Calculated properties

When a Si-site vacancy with H added, near the interface of SiO₂ on the polar faces of 4H-SiC (0.7 Å deep in 4H-SiC, interface 1, Si-face (0001) 4H-SiC/SiO₂) is calculated with HSE06 (remark: one site in one model), the net spin polarization N↑ − N↓ in charge state -2 is 1 Bohr magnetons, the shortest bond length of the H atom, to C, charge state -2 is 1.102 Å, the IAO atomic charge of H for the defect in charge state -2 is 0.22 e and the largest Hirshfeld atomic magnetic moment, on C, in charge state -2 is 0.54 Bohr magnetons.